Computed values

Ti6C5O (P4/mmm) by DFT-PBEsol → theoretical density 5.11 g cm⁻³, energy relative to competing phases 41 meV atom⁻¹, electronic DOS g(EF) 0.24 per eV per atom
HAsO3 (C2/c) by r2SCAN+D4 → formation energy -1.2 eV per atom
PdSeO3 (P21/m), (001) surface by r2SCAN+rVV10 → ionization potential 5.5 eV
Co3Zn2 (P4_12_12) by DFT-r2SCAN → K0 160 GPa
SrLaAlO4 (I4mm), missing O atom by the study of a defect in DD-RSH-CAM (with r2SCAN's lattice and size correction) → EC − ED (DD-RSH-CAM) 1.18 eV
TaRu3C (Pm-3m) by DFT-PBEsol → K0 320 GPa
MgAl2GeO6 (R3), compare: mixture by BEEF-vdW → BEEF-vdW formation energy -2.535 eV per atom, Bayesian error estimate for the energy of formation (BEEF-vdW) 0.308 eV per atom, ensemble uncertainty of the reaction energy for formation from the competing phases 14 meV atom⁻¹, proportion of ensemble members predicting it to be more stable than the competing-phase mixture 0.00 %
CsBaCaH3S (001) surface (P4/nmm) by DFT-r2SCAN → ionization potential 3.4 eV
Be3BN3 (R3m), H at an interstitial site by DFT-r2SCAN → ΔM_tot of the cell on adding one H atom 1 μ_B
Sr2Si3O8 (P2_1) by DFT-r2SCAN → ε_STH − ε_VBM 2.86 eV, self-trapped hole (STH) binding energy 1.29 eV, depth of the small hole polaron state localised on oxygen 2.86 eV
CeTh3O8 (I-43m) by DFT-r2SCAN → theoretical density 9.30 g cm⁻³, energy relative to competing phases 5 meV atom⁻¹, cohesion energy 7.78 eV per atom
GeTe2 (I-42d), neutral missing Ge atom by r2SCAN+rVV10 → vacancy-induced change in total magnetic moment 0.00 μ_B
CsLiPt4Al8 (R-3m) by DFT-r2SCAN → cell volume per atom 19 Å^3/atom
Cr3SnC6SbTe2 (P2_1/m) by DFT-r2SCAN → formation energy -0.1 eV per atom
HfGa (001) surface (Cmcm) by DFT-PBEsol → surface energy per unit area 2.1 J/m2
NbAs (105) surface (I4_1md) by DFT-r2SCAN → surface energy per unit area 2.0 J/m2